We ran RPBE on 4-atom bismuth cluster on the (111) surface of copper (most favorable adsorption geometry found, cluster unreacted with the surface) (remark: the same calculation in r2SCAN+rVV10 missed its lab check; a larger cell may hold a lower, longer shape) and found that its energy gain per atom on clustering of isolated adatoms (positive if clustering is favourable) is 0.25 eV, its energy to remove one atom from the cluster as an isolated adatom is 0.27 eV, its cohesive energy per atom of the adsorbed cluster, including its bonding to the surface, vs. free atoms (positive = bound) is 2.62 eV and its E_frag (2 + 2 atoms, fragments adsorbed) is 0.50 eV.

We ran r2SCAN+rVV10 on a 5-atom Ir cluster on bare W-terminated WC(0001) (most favorable adsorption geometry found, cluster unreacted with the surface) (remark: this method missed its lab check; a larger cell may hold a lower, longer shape) and found that its energy gain per atom on clustering of isolated adatoms (positive if clustering is favourable) is 0.29 eV, its energy to remove one atom from the cluster as an isolated adatom is 0.41 eV, its energy per atom relative to the bulk metal is -0.05 eV, its cohesive energy per atom of the adsorbed cluster, including its bonding to the surface, vs. free atoms (positive = bound) is 7.63 eV and its E_frag (3 + 2 atoms, fragments adsorbed) is 0.78 eV.

We ran r2SCAN+rVV10 on a 2-atom W cluster on Ru(0001) (lowest form found, unreacted with the surface) (remark: this method missed its lab check) and found that its energy gain per atom on clustering of isolated adatoms (positive if clustering is favourable) is -0.13 eV, its energy to remove one atom from the cluster as an isolated adatom is -0.25 eV, its energy per atom relative to the bulk metal is 1.64 eV and its cohesive energy per atom of the adsorbed cluster, including its bonding to the surface, vs. free atoms (positive = bound) is 6.71 eV.

When a 6-atom Ta cluster on monolayer WSe2 (lowest form found, unreacted with the surface) is calculated with rev-vdW-DF2 (remark: the same calculation in r2SCAN+rVV10 missed its lab check; rests on an intact structure that is metastable against reacting with the surface), the energy gain per atom on clustering of isolated adatoms (positive if clustering is favourable) is 3.70 eV, the energy to remove one atom from the cluster as an isolated adatom is 5.11 eV and the E_frag (4 + 2 atoms, fragments adsorbed) is 6.36 eV.